{"formula": "perovskite-type SrTiO₃", "case": "(111) film clamped to the lattice of SrNbO3, space group Cc, pseudocubic axes a ≤ b ≤ c", "xc": "r2SCAN+rVV10", "remark": "this method missed its lab check; the cell is polar, so this may be a frozen ferroelectric's response; r2SCAN+rVV10 missed a lab check of how strain shifts anatase's soft mode; omits the quantum motion that keeps real SrTiO3 non-polar", "soft-mode frequency along a [cm-1]": 51, "soft-mode frequency along b [cm-1]": 57, "soft-mode frequency along c [cm-1]": 57, "soft-mode share of the ionic permittivity along a": 0.12, "soft-mode share of the ionic permittivity along b": 0.27, "soft-mode share of the ionic permittivity along c": 0.29}